DFT results

* Ba2TeSe in R-3m, no. 166: r2SCAN+rVV10 per-axis rms displacement of Ba atoms from equilibrium at 0 K 0.041 angstrom, per-axis rms displacement of Te atoms from equilibrium at 0 K 0.042 angstrom, per-axis rms displacement of Se atoms from equilibrium at 0 K 0.047 angstrom
* CuZn2MnSe4 in I-42m: DFT (r2SCAN) per-axis rms displacement of Cu atoms from equilibrium at 0 K 0.052 angstrom, per-axis rms displacement of Zn atoms from equilibrium at 0 K 0.050 angstrom, per-axis rms displacement of Mn atoms from equilibrium at 0 K 0.050 angstrom, per-axis rms displacement of Se atoms from equilibrium at 0 K 0.044 angstrom
* Ba2ZnGeO in P2_1/m, no. 11: r2SCAN+rVV10 per-axis rms displacement of Ba atoms from equilibrium at 0 K 0.041 angstrom, per-axis rms displacement of Zn atoms from equilibrium at 0 K 0.046 angstrom, per-axis rms displacement of Ge atoms from equilibrium at 0 K 0.046 angstrom, per-axis rms displacement of O atoms from equilibrium at 0 K 0.073 angstrom
* Dy3CuSnSe7 in P6_3, no. 173: DFT (r2SCAN) per-axis rms displacement of Dy atoms from equilibrium at 0 K 0.039 angstrom, per-axis rms displacement of Cu atoms from equilibrium at 0 K 0.055 angstrom, per-axis rms displacement of Sn atoms from equilibrium at 0 K 0.038 angstrom, per-axis rms displacement of Se atoms from equilibrium at 0 K 0.044 angstrom
* M-YTaO4: DFT (r2SCAN) per-axis rms displacement of Y atoms from equilibrium at 0 K 0.034 angstrom, per-axis rms displacement of Ta atoms from equilibrium at 0 K 0.027 angstrom, per-axis rms displacement of O atoms from equilibrium at 0 K 0.054 angstrom
* chalcopyrite BeSiAs2 in I-42d: DFT (r2SCAN) per-axis rms displacement of Be atoms from equilibrium at 0 K 0.066 angstrom, per-axis rms displacement of Si atoms from equilibrium at 0 K 0.046 angstrom, per-axis rms displacement of As atoms from equilibrium at 0 K 0.039 angstrom
* alpha-Na2S2 in P-62m, no. 189: DFT (r2SCAN) per-axis rms displacement of Na atoms from equilibrium at 0 K 0.072 angstrom, per-axis rms displacement of S atoms from equilibrium at 0 K 0.062 angstrom
* chalcopyrite AgInS2: DFT (r2SCAN) per-axis rms displacement of Ag atoms from equilibrium at 0 K 0.057 angstrom, per-axis rms displacement of In atoms from equilibrium at 0 K 0.043 angstrom, per-axis rms displacement of S atoms from equilibrium at 0 K 0.055 angstrom
* Rb2Li14Pb3O14 in Immm, no. 71: DFT (r2SCAN) per-axis rms displacement of Rb atoms from equilibrium at 0 K 0.054 angstrom, per-axis rms displacement of Li atoms from equilibrium at 0 K 0.080 angstrom, per-axis rms displacement of Pb atoms from equilibrium at 0 K 0.028 angstrom, per-axis rms displacement of O atoms from equilibrium at 0 K 0.059 angstrom
* ZnNiAlO4 in C2/c, no. 15: r2SCAN+U per-axis rms displacement of Zn atoms from equilibrium at 0 K 0.039 angstrom, per-axis rms displacement of Ni atoms from equilibrium at 0 K 0.034 angstrom, per-axis rms displacement of Al atoms from equilibrium at 0 K 0.043 angstrom, per-axis rms displacement of O atoms from equilibrium at 0 K 0.050 angstrom
* half-Heusler ZrPdPb: DFT (r2SCAN) per-axis rms displacement of Zr atoms from equilibrium at 0 K 0.036 angstrom, per-axis rms displacement of Pd atoms from equilibrium at 0 K 0.035 angstrom, per-axis rms displacement of Pb atoms from equilibrium at 0 K 0.031 angstrom
* Sc4Se5S in C2/m, no. 12: DFT (r2SCAN) per-axis rms displacement of Sc atoms from equilibrium at 0 K 0.049 angstrom, per-axis rms displacement of Se atoms from equilibrium at 0 K 0.043 angstrom, per-axis rms displacement of S atoms from equilibrium at 0 K 0.052 angstrom
* K2ZrGe2O7 in C2/c, no. 15: DFT (r2SCAN) per-axis rms displacement of K atoms from equilibrium at 0 K 0.063 angstrom, per-axis rms displacement of Zr atoms from equilibrium at 0 K 0.034 angstrom, per-axis rms displacement of Ge atoms from equilibrium at 0 K 0.036 angstrom, per-axis rms displacement of O atoms from equilibrium at 0 K 0.062 angstrom
* epsilon-Fe2N-type W2C: DFT (r2SCAN) per-axis rms displacement of W atoms from equilibrium at 0 K 0.027 angstrom, per-axis rms displacement of C atoms from equilibrium at 0 K 0.049 angstrom
* SrCaAl4O8 in Imm2, no. 44: DFT (r2SCAN) per-axis rms displacement of Sr atoms from equilibrium at 0 K 0.046 angstrom, per-axis rms displacement of Ca atoms from equilibrium at 0 K 0.048 angstrom, per-axis rms displacement of Al atoms from equilibrium at 0 K 0.044 angstrom, per-axis rms displacement of O atoms from equilibrium at 0 K 0.059 angstrom
* Mg3Nb2O8 in Cmce, no. 64: DFT (r2SCAN) per-axis rms displacement of Mg atoms from equilibrium at 0 K 0.050 angstrom, per-axis rms displacement of Nb atoms from equilibrium at 0 K 0.033 angstrom, per-axis rms displacement of O atoms from equilibrium at 0 K 0.056 angstrom
* Ba2HfO4 in I4/mmm: DFT (r2SCAN) per-axis rms displacement of Ba atoms from equilibrium at 0 K 0.037 angstrom, per-axis rms displacement of Hf atoms from equilibrium at 0 K 0.027 angstrom, per-axis rms displacement of O atoms from equilibrium at 0 K 0.064 angstrom
* Cu8O7 in Cm: DFT (r2SCAN) per-axis rms displacement of Cu atoms from equilibrium at 0 K 0.044 angstrom, per-axis rms displacement of O atoms from equilibrium at 0 K 0.056 angstrom
* α-Mg3Bi2 in P-3m1, no. 164: r2SCAN+rVV10 per-axis rms displacement of Mg atoms from equilibrium at 0 K 0.069 angstrom, per-axis rms displacement of Bi atoms from equilibrium at 0 K 0.039 angstrom
* KCoPO4·H2O in Pc: r2SCAN+U per-axis rms displacement of K atoms from equilibrium at 0 K 0.062 angstrom, per-axis rms displacement of Co atoms from equilibrium at 0 K 0.043 angstrom, per-axis rms displacement of H atoms from equilibrium at 0 K 0.139 angstrom, per-axis rms displacement of P atoms from equilibrium at 0 K 0.042 angstrom, per-axis rms displacement of O atoms from equilibrium at 0 K 0.063 angstrom
* ZnInCrSe4 in Imma, no. 74: DFT (r2SCAN) per-axis rms displacement of Zn atoms from equilibrium at 0 K 0.048 angstrom, per-axis rms displacement of In atoms from equilibrium at 0 K 0.041 angstrom, per-axis rms displacement of Cr atoms from equilibrium at 0 K 0.043 angstrom, per-axis rms displacement of Se atoms from equilibrium at 0 K 0.041 angstrom
* AgCu2F6 in C2/m, no. 12: DFT (r2SCAN) per-axis rms displacement of Ag atoms from equilibrium at 0 K 0.042 angstrom, per-axis rms displacement of Cu atoms from equilibrium at 0 K 0.043 angstrom, per-axis rms displacement of F atoms from equilibrium at 0 K 0.068 angstrom
* Mg3Mn2O8 in Cmce: r2SCAN+U per-axis rms displacement of Mg atoms from equilibrium at 0 K 0.051 angstrom, per-axis rms displacement of Mn atoms from equilibrium at 0 K 0.037 angstrom, per-axis rms displacement of O atoms from equilibrium at 0 K 0.056 angstrom
* CaMgSi in Pnma, no. 62: DFT (r2SCAN) per-axis rms displacement of Ca atoms from equilibrium at 0 K 0.053 angstrom, per-axis rms displacement of Mg atoms from equilibrium at 0 K 0.059 angstrom, per-axis rms displacement of Si atoms from equilibrium at 0 K 0.054 angstrom
* Nb5Ga3 in I4/mcm, no. 140: DFT (r2SCAN) per-axis rms displacement of Nb atoms from equilibrium at 0 K 0.035 angstrom, per-axis rms displacement of Ga atoms from equilibrium at 0 K 0.038 angstrom
* YNiGa4 in Cmcm: DFT (r2SCAN) per-axis rms displacement of Y atoms from equilibrium at 0 K 0.040 angstrom, per-axis rms displacement of Ni atoms from equilibrium at 0 K 0.042 angstrom, per-axis rms displacement of Ga atoms from equilibrium at 0 K 0.045 angstrom
* SnSb4Te7 in P-3m1, no. 164: r2SCAN+rVV10 per-axis rms displacement of Sn atoms from equilibrium at 0 K 0.045 angstrom, per-axis rms displacement of Sb atoms from equilibrium at 0 K 0.045 angstrom, per-axis rms displacement of Te atoms from equilibrium at 0 K 0.041 angstrom
* Ba2MgZrS5 in Cmc2_1, no. 36: r2SCAN+rVV10 per-axis rms displacement of Ba atoms from equilibrium at 0 K 0.040 angstrom, per-axis rms displacement of Mg atoms from equilibrium at 0 K 0.061 angstrom, per-axis rms displacement of Zr atoms from equilibrium at 0 K 0.042 angstrom, per-axis rms displacement of S atoms from equilibrium at 0 K 0.053 angstrom
* CdZnO2 in Pna2_1, no. 33: DFT (r2SCAN) per-axis rms displacement of Cd atoms from equilibrium at 0 K 0.042 angstrom, per-axis rms displacement of Zn atoms from equilibrium at 0 K 0.044 angstrom, per-axis rms displacement of O atoms from equilibrium at 0 K 0.057 angstrom
* Na4ScSbO6 in C2, no. 5: DFT (r2SCAN) per-axis rms displacement of Na atoms from equilibrium at 0 K 0.062 angstrom, per-axis rms displacement of Sc atoms from equilibrium at 0 K 0.040 angstrom, per-axis rms displacement of Sb atoms from equilibrium at 0 K 0.029 angstrom, per-axis rms displacement of O atoms from equilibrium at 0 K 0.054 angstrom
* HfNH in F-43m, no. 216: DFT (r2SCAN) per-axis rms displacement of Hf atoms from equilibrium at 0 K 0.028 angstrom, per-axis rms displacement of N atoms from equilibrium at 0 K 0.051 angstrom, per-axis rms displacement of H atoms from equilibrium at 0 K 0.121 angstrom
* YRh2Ge2 in I4/mmm: DFT (r2SCAN) per-axis rms displacement of Y atoms from equilibrium at 0 K 0.041 angstrom, per-axis rms displacement of Rh atoms from equilibrium at 0 K 0.034 angstrom, per-axis rms displacement of Ge atoms from equilibrium at 0 K 0.038 angstrom